[PBE] GeSb2SnTe5 (space group P1, No. 1), P1 configuration, 44% heteroatomic pairs (remark: doubtful: it includes the strain energy of another functional's geometry): energy of formation = -0.09 eV per atom
[PBEsol] MnNi2O4 (space group Fd-3m) (remark: not the ground state; doubtful: it includes the strain energy of another functional's geometry): energy of formation = -0.92 eV per atom
[PBE+U] Gd10Os3Ru3Zn4 (space group R3, No. 146): energy of formation = -0.25 eV per atom
[PBEsol] LaBiFe2O6 (space group R32): energy of formation = -1.82 eV per atom
[RPBE+D3] ordered AlP0.75As0.25 (space group Amm2, No. 38) (remark: doubtful: it includes the strain energy of another functional's geometry): energy of formation = -0.60 eV per atom
[PBEsol] Cu3Ni (space group P4/mmm, No. 123): energy of formation = 0.01 eV per atom
[PBE+D3(BJ)] WMo2VSe8 (space group P-6m2): energy of formation = -0.66 eV per atom
[PBEsol] Al3Ga3WO12 (space group R3): energy of formation = -2.34 eV per atom
[PBEsol] C4NbTa2Ti (space group C2/m, No. 12): energy of formation = -0.76 eV per atom
[PET-OMat-S (machine-learned potential)] Fe4Ni (space group I4/mmm, No. 139): energy of formation = 0.03 eV per atom
[MACE-MPA-0 (machine-learned potential)] MnCoPt (space group P3m1) (remark: doubtful): energy of formation = -0.07 eV per atom
[PBE+U] double perovskite Gd2O6TiZn: energy of formation = -3.36 eV per atom
[PET-OMat-S (machine-learned potential)] CoFe4Pt5 (space group P4/mmm, No. 123): energy of formation = -0.20 eV per atom
[PBE] ordered Sn0.5Ge0.25Si0.25 (space group P3m1, No. 156): energy of formation = 0.10 eV per atom
[PBE] lanthanum niobate (LaNbO4) (space group P-4m2, No. 115) (remark: doubtful: it includes the strain energy of another functional's geometry): energy of formation = -2.72 eV per atom
[PET-OMat-S (machine-learned potential)] Ge3NiPt3Si (space group Pm, No. 6): energy of formation = -0.46 eV per atom
[SevenNet-0 (machine-learned potential)] C3HfSi2 (space group P3m1, No. 156): energy of formation = -0.20 eV per atom
[PBE+D4] BiF6K2Na (space group P4/mmm, No. 123): energy of formation = -2.57 eV per atom
[PET-OMat-S (machine-learned potential)] B8CrFe (space group C2/m, No. 12): energy of formation = -0.21 eV per atom
[vdW-DF-cx] Ag2CuSn (space group Pmm2, No. 25): energy of formation = 0.04 eV per atom
[PBE] beta-tin nitride (space group P63/m, No. 176): energy of formation = 0.33 eV per atom
[PBE] AgCoTb4 (space group F-43m, No. 216): energy of formation = -0.22 eV per atom
[WC] AuMnSb (space group P4/nmm, No. 129) (remark: doubtful: it includes the strain energy of another functional's geometry): energy of formation = 0.40 eV per atom
[PBE+rVV10L] Ge2SnTe3 (space group I4/mmm, No. 139) (remark: doubtful: it includes the strain energy of another functional's geometry): energy of formation = -0.16 eV per atom